Calculated properties

According to r2SCAN, interstitial He in CoAl (space group Pm-3m) (under 1 bar of He, if no compound forms) (remark: not checked against measurements; run without spin, though r2SCAN would give the crystal moments) has a log₁₀ solubility of He (He/host atomic ratio) at 100 °C of -86.3, a log₁₀ solubility of He (He/host atomic ratio) at 400 °C of -50.5 and a log₁₀ solubility of He (He/host atomic ratio) at 800 °C of -34.0.